First-principles data

## the transition state of the gas-phase protolysis SiHCl(CH3)2 + H2 → SiH2ClCH3 + CH4, singlet path
ωB97X-D3(BJ) results
breaking Si–C bond length: 2.16 Å
Mayer bond order (MBO) of the Si–C bond being broken: 0.59
breaking H-H bond distance: 1.19 Å
Mayer bond-order index for the dissociating H-H bond: 0.29
length of the forming Si–H bond: 1.68 Å
Mayer bond order (MBO) of the Si–H bond being formed: 0.55

## reaction of SiI(CH3)3 with HI to form SiI2(CH3)2 and CH4 in the gas phase
ωB97X-D3(BJ) results
first reactant's reacting Si–C bond length: 1.86 Å
Mayer bond order (MBO) of the reactive Si–C bond in the first reactant: 1.16
Hirshfeld charge of Si in the first reactant: 0.35 e
separation between the H and I atoms of the second reactant's reacting bond: 1.61 Å
Mayer bond order of the second reactant's reacting hydrogen–iodine bond: 0.99

## the first transition state in the aqueous cleavage of the Si-C bond of Si(OSiH3)(OH)2-CH3 (a cluster model of a low-k organosilicate) by NH2O⁻, 3 further explicit waters, etchant at 1 mol/L, associative path; at this point: Si-O forms
B3LYP-D4/C-PCM results
Si-C bond distance (bond to the leaving group): 1.864 Å
imaginary frequency (absolute value): 108 cm⁻¹
length of the forming Si–O bond: 2.286 Å
angle of the bond being formed to the leaving-group bond: 82 degrees

## fourth transition state in the aqueous cleavage of the Si-C bond of SiF3-C(SiH3)3 (a cluster model of SiC or SiCO) by F⁻, 3 further explicit waters, etchant at 1 mol/L, associative path; at this point: 3 H transfers
B3LYP-D4/C-PCM results
Si-C bond distance (bond to the leaving group): 5.716 Å
imaginary frequency (absolute value): 490 cm⁻¹

## vapor-phase exchange reaction of W(CH3)6 with SiH3N(CH3)2 yielding W(N(CH3)2)(CH3)5 and SiH3CH3
ωB97X-D3(BJ) results
length of the newly formed Si–C bond in the second product: 1.87 Å
Mayer bond order of the new Si-C bond in the second product: 1.10
Hirshfeld (stockholder) charge on the second product's Si atom: 0.31 e

## transition state of the gas-phase ligand exchange Si(CH3)3(N(CH3)2) + SiCl(CH3)3 → SiCl(CH3)2(N(CH3)2) + Si(CH3)4, singlet path, step 2 of 2
ωB97X-D3(BJ) results
Si-C bond length (bond that breaks during the reaction): 2.38 Å
Mayer bond index of the Si-C bond that the reaction cleaves: 0.43
Si-Cl bond length (bond that breaks during the reaction): 3.68 Å
Mayer bond index of the Si-Cl bond that the reaction cleaves: 0.04
Si–Cl separation for the bond created by the reaction: 2.86 Å
Mayer bond order for the silicon–chlorine bond established in the course of the reaction: 0.35

## transition state in the aqueous cleavage of the Si-C bond of Si(OH)3-C6H5 (a cluster model of a low-k film, as made or after a plasma) by water, 3 further explicit waters, in pure water, direct path with no adduct; at this point: Si-O forms, Si-C breaks and 4 H transfers
B3LYP-D4/C-PCM results
Si-C bond distance (bond to the leaving group): 2.141 Å
imaginary frequency (absolute value): 1012 cm⁻¹
length of the forming Si–O bond: 1.765 Å
angle of the bond being formed to the leaving-group bond: 178 degrees